Calculated properties

1. hexagonal tripotassium bismuthide(0001) slab (space group P6₃/mmc), 21.7 Å thick layer: HISS+SOC theoretical VBM–CBM gap 0.25 eV
2. VCr4Al, (101) film, about 8 Å thick, with W for the outermost Cr: DFT-PBEsol average nearest-neighbour interatomic distance 2.425 Å, thickness between the outermost atoms 7.327 Å, minimum distance d_min from a substitution site to any atom in the rest of the slab 2.318 Å
3. strontium tin oxide (SrSnO₃) (space group Imma): SevenNet-l3i5 (machine-learned potential) formation energy from the elements -2.21 eV/atom
4. Ag1 Pd2 S3 (space group P-3m1), neutral vacancy on the Pd sublattice (V_Pd) (6-fold site), 36-atom host supercell, chemical potentials taken from the elemental phases: DFT (r2SCAN) ΔE_f 3.18 eV
5. hexagonal InGaO₃, P incorporated on the Ga sublattice (P_Ga), 16.7% P-doped: hybrid DFT (HSE06) theoretical largest gap near E_F 2.485 eV, theoretical HOMO-LUMO energy gap ΔE_HL 0.000 eV [measured: undoped InGaO3 (β-Ga2O3 type, C2/m): band gap = 3.3 eV (approximate)]
6. B19 MoRh (space group Pmma): vdW-DF3-opt2 theoretical VBM–CBM gap 0.00 eV [measured: MoRh (phase not stated): band gap = 0 eV (a metal, no gap)]
7. Co3Ge4 (space group C2/m): DFT (r2SCAN) formation energy from the elements 0.00 eV/atom
8. Ca1 Ge2 Zn3(100) slab (space group C2/m), 14.4 Å thick layer: vdW-DF2 (remark: doubtful: it includes the strain energy of another functional's geometry) surface formation energy 0.74 J/m^2